formula & system & functional & remark & adatom binding energy E$_{b}$, free-atom reference (positive = bound) [eV] \\
\hline
lone iridium adatom on the bare ($\bar{1}$11) facet of monoclinic-phase ZrO$_{2}$ & adsorption only, no surface reaction & HSE06+D3(BJ)//r2SCAN+rVV10 & the same calculation in r2SCAN+rVV10 missed its lab check; rests on an intact structure that is metastable against reacting with the surface & 2.83 \\
Zn adatom (single, isolated) on monolayer h-BN & adsorption only, no surface reaction & PBEsol & the same calculation in r2SCAN+rVV10 missed its lab check & 0.05 \\